{"formula": "WC-type niobium mononitride", "case": "+4.5% [0001]/[11-20] shear strain", "xc": "r2SCAN meta-GGA", "mean distance to the nearest neighbour [Å]": 2.189, "shortest distance from N to its first shell of neighbours [Å]": 2.189, "longest distance from N to its first shell of neighbours [Å]": 2.275}
{"formula": "In2CoAu3Sn3", "sg": "P3m1", "xc": "r2SCAN+rVV10", "remark": "not the ground state", "calculated band gap [eV]": 0.0}